- Cu2In3Y3 (space group P-62m), (10-10) facet, 19.4 Å film: HSE03 calculated bandgap energy 0.00 eV
- CoH6LaSr (space group F-43m), neutral lanthanum vacancy (V_{La}), 36-atom cell: PBEsol+DMFT max. long-lived d moment (PM state) 0.307 μ_B, max. d-shell μ_inst 1.292 μ_B
- Rh2Sc7Se2, (010) surface slab, about 14 Å thick (on the ordered crystal's own axes): vdW-DF2 density of states within about 0.2 eV of the Fermi energy 1.022 states/eV per atom
- BrInS2Sn (space group P2_1/m): MS0 electron effective mass 0.48 m0
- BaLaNO (space group Pca21), neutral La vacancy, 32-atom cell, from the pure elements: PBEsol+D3(BJ) (remark: doubtful: it includes the strain energy of another functional's geometry) formation energy E_f 8.72 eV
- Ca4AuGa3 (space group Pmm2), Ag substituting for Au, 1 in 4: DFT (PBEsol) energy of substitution 0.96 eV
- V2Pt3 (space group I4/mmm): DFT (PBEsol) density of states within about 0.2 eV of the Fermi energy 0.715 states/eV per atom, G_Hill 131.4 GPa, E_VRH 338.7 GPa, elastic modulus C11 524.7 GPa, elastic modulus C12 95.92 GPa, elastic modulus C13 184.2 GPa
- Cu2V3 (space group I4/mmm), (001) facet, 20.6 Å film: DFT (r2SCAN) E_surf 2.30 J/m^2
- ordered GaP0.5As0.5 (space group Pm), phosphorus-site selenium (Se_{P}) (site 1 of 4), 1 in 8: DFT (r2SCAN) lattice constant a 6.842 Å, lattice constant b 3.976 Å, c lattice constant 13.08 Å, mean dopant-site bond length (CN = 4) 2.547 Å, relative variation of the volume per atom 2.096 %
- PdSbSr (space group P6_3/mmc), neutral boron interstitial (B_{i}), 24-atom cell, from the pure elements: DFT (r2SCAN) (remark: doubtful) formation energy E_f 1.46 eV
- In5ScZr4 (space group P4/mmm): DFT (PBEsol) density of states within about 0.2 eV of the Fermi energy 0.763 states/eV per atom, G_Hill 49.04 GPa, E_VRH 126.0 GPa, elastic modulus C11 154.5 GPa, elastic modulus C12 59.18 GPa, elastic modulus C13 79.01 GPa
- YBi3O4Se2 (space group Amm2): DFT (LDA) (remark: doubtful: it includes the strain energy of another functional's geometry) formation enthalpy -1.76 eV/atom